- a-TiO2 slab with 4.1 surface OH per nm², reaction [C5H7O2]* + MoO2Cl2 → Cl* + [C5H7O2]MoO2Cl* at a full inhibitor layer of acetylacetone (enol) (bound by Hacac + OH* → C5H7O2* + H2O; 2.0 per nm²), less one molecule per cell,, A = 1.46 nm² per cell: optB88-vdW//r²SCAN+rVV10 (remark: not checked against measurements; one patch of a glass that a learned potential made) saddle-point energy relative to the isolated reactants -0.03 eV, ΔE‡ (from the adsorbed state) 1.04 eV, ΔEr for forming the adsorbed products from the non-interacting reactants -0.83 eV
- amorphous WO3 slab with a surface OH density of 4.1 per nm², modeling the native oxide on tungsten, reaction MoO2Br2 → MoO2Br* + Br*, 1.46 nm² surface unit cell, gas-phase pressure of 10 Pa: transition-state theory on optB88-vdW//r²SCAN+rVV10 (remark: r2SCAN+rVV10 missed its lab check on sticking probabilities; a lower path may exist; a structure isn't fully relaxed; one patch of a glass that a learned potential made; the saddle may be that of another motion; with estimated vibrations) log10 of the rate constant from the adsorbed state in s⁻¹ at 250 °C 9.4
- monoclinic hafnium oxide (P21/c), Mo at the Hf position, charge +1, spin 1/2, about C1 symmetry, nucleus: Mo with 7 O at 1.89 to 2.26 Å, part of the defect and with the most spin: DD-PBE0 on HSE06 geometries (remark: not checked against measurements) ⁹⁵Mo quadrupolar coupling constant CQ 10.5 MHz
- Si(100)-(2×1):H with H–Si–Si–H dimers, surface Si atom (bonded to 3 Si, and to Mg of the adsorbate; 0.1 Å above the adsorbate-free surface's top heavy atom) beside the adsorbed product of the step Si-H* + MgCp2 → Si-Mg(C5H5)* + CpH, areal coverage of 0.85 per square nanometer: HSE06 ΔSCF on r²SCAN+rVV10 geometries (remark: its lab check passed, but had no case like this; the product may have lower forms) Si 2p3/2 XPS peak position on a binding-energy scale zeroed at the adsorbate-free surface's vacuum level and calibrated with one measured line 103.66 eV, ΔBE(Si 2p3/2) vs. the substrate peak -0.25 eV
- aqueous complexation of [Ge(OH)4] by C2H2O4 to produce [Ge(C2O4)(OH)2(H2O)2], ligand, in any protonation state: oxalate: LC-ωPBE-D3(BJ)/SMD//B3LYP-D4 with no outer waters (remark: not checked against measurements, and ωB97M-V/SMD's mean absolute error on binding constants is 8.1 log units) log K at 25 °C -3.4
- the reaction 3 Ir(EtCp)(cod)(g) + 5 SiH3CH3(g) → Ir3Si5(s) + 3 cyclo[C(CHCH3)CHCHCHCH](g) + 3 CHCCCH(g) + 17/2 C2H2(g) + 23 H2(g), cod: 1,5-cyclooctadiene: ωB97M-V with measured sublimation enthalpies and rev-vdW-DF2's formation energy of the solid (remark: this method missed its lab check) enthalpy of reaction at 298 K 34.65 eV
- titanium trialuminide (TiAl3) (I4/mmm), V_Ti–C complex, C coordinated by 4 Al and 1 Ti: RPBE on rescaled r²SCAN geometries (remark: not checked against measurements; a site further from the vacancy may bind it more) interstitial C–vacancy binding energy without zero-point correction (positive = attractive) -0.40 eV, C–vacancy binding energy (relative to interstitial C, positive for attraction, with r2SCAN ZPE correction) -0.39 eV
- atomic H on CO-precovered Ir(111) (5.6 CO/nm²), in-plane cell area 1.61 nm²: r²SCAN+rVV10//rev-vdW-DF2 (remark: the same calculation in rev-vdW-DF2 missed its lab check on clean surfaces; the clean surface's cell may differ in width) change in adsorption energy relative to the clean surface (positive = weaker binding) 0.07 eV
- amorphous SiO2 capped with amorphous HfO2, Hf atom (bonded to 5 O at 1.93 to 2.13 Å; 2.0 Å from the defect's centre; 1.3 Å into the amorphous HfO2 from the interface) at an O vacancy (charge +2; 0.3 Å into the amorphous HfO2 from the interface) in a stack: HSE06 ΔSCF (remark: atoms' shifts narrowly missed their lab check; one small model of the interface; includes a wider rearrangement of the stack; atoms move off their sites; the frozen core made Hf's shifts 21% too large in test molecules) XPS binding-energy shift of Hf 4f from the same atom's defect-free value 1.15 eV
- monoclinic ZrO2 (P21/c), interstitial N, charge -1, on the O site with 3 Zr at 2.05 to 2.16 Å: r²SCAN (remark: such values missed their lab check) O 1s XPS binding energy shift from the pristine host (initial-state approximation, one atom 1.5 Å away from the defect center) 1.54 eV, O 1s XPS binding energy shift from the pristine host (initial-state approximation, one atom 2.5 Å away from the defect center) -0.32 eV, O 1s EB(defective) − EB(pristine), initial state only, single atom, 3rd highest value of 3 kinds of site at 2.7 Å from the defect centre -0.29 eV, O 1s BE shift vs. defect-free bulk in the initial-state approximation (single atom 2.7 Å from the defect centre, 2nd highest in value of 3 environments at this distance) -0.20 eV, initial-state ΔEB(O 1s), defective minus perfect crystal, for a single atom 2.7 Å from the defect centre (highest signed value of 3 site types there) -0.10 eV, O 1s XPS binding energy shift from the pristine host (initial-state approximation, one atom 2.8 Å away from the defect center) -0.19 eV
- clean C54-TiSi2(001), reaction Hf(NMe2)4 → Hf(NMe2)3* + NMe2* (Hf(NMe2)4 = tetrakis(dimethylamido)hafnium), 1.57 nm² surface unit cell, gas-phase pressure of 10 Pa: transition-state theory on optB88-vdW//r²SCAN+rVV10 (remark: r2SCAN+rVV10 missed its lab check on sticking probabilities; the slab has a lower form) Arrhenius activation energy at 250 °C, relative to the adsorbed state 0.64 eV, log10 of the rate constant from the adsorbed state in s⁻¹ at 250 °C 6.6, log10 of the rate constant of the reverse reaction in s⁻¹ at 250 °C 4.6, log10 of the forward turnover frequency in s⁻¹ at 250 °C, neglecting the reverse reaction 4.1
- amorphous InGaZnO4, O atom (bonded to 1 In, 1 Ga and 1 Zn; 2.74 Å from the defect) at interstitial H (charge -1; as H on metal; nearest metals In at 1.8 Å, Zn at 2.0 Å, In at 2.2 Å, In at 2.7 Å and Zn at 2.8 Å): LAK on r²SCAN geometries (remark: such values missed their lab check; a learned potential made the glass; usually not the lowest form at this charge) electric quadrupole coupling constant C_Q of the O-17 nucleus 4.47 MHz
- alpha-Al2O3 (R-3c), Ga on Al's site next to interstitial H, charge +1: r²SCAN (remark: such values missed their lab check, which had only other elements) Al 2p XPS binding energy shift from the pristine host (initial-state approximation, one atom 2.0 Å away from the defect center) 0.68 eV, Al 2p XPS binding energy shift from the pristine host (initial-state approximation, one atom 2.1 Å away from the defect center) 0.50 eV, Al 2p XPS binding energy shift from the pristine host (initial-state approximation, one atom 2.7 Å away from the defect center) 0.53 eV, Al 2p XPS binding energy shift from the pristine host (initial-state approximation, one atom 3.8 Å away from the defect center) 0.37 eV
- single Sn atom on free-standing ML 1H-NbS2 with one empty S column: r²SCAN+rVV10 on rev-vdW-DF2 geometries (remark: this method missed its lab check; noisy, as this method makes the sheet falsely magnetic; a lower state that displaces an atom of the sheet isn't counted) binding energy at the global-minimum site with respect to the free atom, positive if bound 3.98 eV, energy at the global minimum site vs. adatom on the pristine sheet -0.13 eV
- 4H-silicon carbide (P63mc), defect pair of a C monovacancy and Si on the C site, 4H polytype, charge +2, C1 symmetry, atom: the defect's Si, with 4 Si as neighbours: r²SCAN maximum eigenvalue of the atom's 3×3 on-site Hessian block (all other atoms frozen) 28.0 eV/Å², middle eigenvalue of the on-site force-constant matrix with all other atoms held fixed 25.7 eV/Å², smallest eigenvalue of the on-site force-constant matrix with all other atoms held fixed 22.1 eV/Å²
- HfF4/W(110), clean surface, molecularly adsorbed at 0.88 per nm²: r²SCAN+rVV10 shortest Hf-W bond length between adsorbate and surface 2.77 angstrom, shortest F-W bond length between adsorbate and surface 2.14 angstrom, largest change in hafnium-fluorine bond length on adsorption 0.170 angstrom
- Y3Pd2Si3 (Cmcm), r2SCAN-relaxed structure, a < b < c: r²SCAN + Boltzmann transport with a constant mean free path (remark: this method missed its lab check; so anisotropic that a polycrystal's value can lie far from the mean) low-field Hall coefficient R0 for H ∥ a at T = 295 K -3.67 ×10⁻¹⁰ m³/C, ordinary Hall effect (OHE) coefficient in a weak b-axis magnetic field at 295 K (negative for electrons) 7.52 ×10⁻¹⁰ m³/C, RH (ordinary, B → 0, B ∥ c, T = 295 K, negative if electron-like) 8.62 ×10⁻¹⁰ m³/C, ordinary ⟨RH⟩ (295 K, B → 0, orientation average) 4.16 ×10⁻¹⁰ m³/C
- a-InZnO (In:Zn = 1:1), O atom (bonded to 2 In and 2 Zn at 2.00 to 2.33 Å), pristine, quenched model 1: LAK on r²SCAN geometries (remark: such values missed their lab check; a learned potential made the glass) electric quadrupole coupling constant C_Q of the O-17 nucleus 1.70 MHz
- the aqueous oxidation of the Si-Si bond of Si(OSiH3)2(SiH3)-SiH3 (a cluster model of silicon under its native oxide) by peracetic acid, 3 further explicit waters, etchant at 1 mol/L, multistep oxidation: LC-ωPBE-D3(BJ)/SMD//B3LYP-D4 (remark: this method missed its lab check) Gibbs free energy of the reactant complex relative to the separated reactants at 25 °C 30.7 kJ mol⁻¹, G(TS1) − ΣG(isolated reactants) at 25 °C (Si–O bond formation and 3 H transfers) 71.4 kJ mol⁻¹, Gibbs free energy of the intermediate (adduct) relative to the separated reactants at 25 °C 72.9 kJ mol⁻¹, Gibbs free energy of TS2 (Si–O bond formation, Si–Si and O–O bond cleavage) relative to the separated reactants at 25 °C 106.3 kJ mol⁻¹, ΔG of the product complex vs. separated reactants (25 °C) -517.6 kJ mol⁻¹
- adsorbed Mo cluster of size n = 4 on Rh(111), lowest-energy geometry found, no chemical reaction with the support: RPBE (remark: the same calculation in r2SCAN+rVV10 missed its lab check; rests on an intact structure that is metastable against reacting with the surface) average adatom–adatom binding energy per atom of the cluster, isolated-adatom reference (positive = attractive) 0.34 eV, energy required to detach a single atom from the cluster onto the bare surface as an isolated adatom 0.43 eV, formation energy per metal atom (reference: bulk metal) 0.98 eV, average energy per atom needed to remove all atoms of the cluster from the surface to vacuum as free atoms 4.67 eV, splitting energy into 2-atom + 2-atom adsorbed clusters 1.34 eV
- rocksalt tin arsenide (Fm-3m), (110)-oriented single crystal, current in the (110) plane at 90° to [1-10], completely diffuse boundary scattering at the surfaces: r²SCAN + a Boltzmann size-effect model (remark: not checked against measurements; its bulk resistivity comes from a calculation that missed its lab check; the phonons aren't converged) resistivity at 295 K for a film thickness of 5 nm 15.1 uOhm cm, resistivity at 295 K for a film thickness of 10 nm 12.3 uOhm cm, resistivity at 295 K for a film thickness of 20 nm 10.8 uOhm cm
- Ru-substituting Ta at the [001] symmetric tilt Σ5 (310) grain boundary in CsCl-type RuAl, Ru substitutional site, 1.7 Å off the boundary plane, 1 solute/0.84 nm²: r²SCAN (remark: not checked against measurements) solute segregation energy, referenced to a substitutional site in bulk RuAl (negative values favour segregation) -0.12 eV
- HCOOH(ads) → HCOO(ads) + H(ads) on Ru(0001) at a CO precoverage of 9.8 nm⁻², in-plane cell area 1.02 nm²: optB88-vdW//rev-vdW-DF2 (remark: the same calculation in rev-vdW-DF2 missed its lab check on clean surfaces' barriers) activation energy from the adsorbed reactant 0.85 eV, Ea of the reverse step, with the products adsorbed apart as the reference 1.23 eV, transition-state energy relative to that on the clean surface, both referenced to the gas phase 0.11 eV
- P21/c monoclinic phase of Hf0.25Zr0.75O2 with Ge dopants occupying 3.12% of cation sites, unstressed, disorder represented by a single Zr24Hf7GeO64 quasirandom cell: GGA-PBEsol (remark: not checked against measurements) pseudocubic short-axis length 5.114 angstrom, median of the three pseudocubic lattice parameters 5.179 angstrom, longest pseudocubic lattice parameter 5.304 angstrom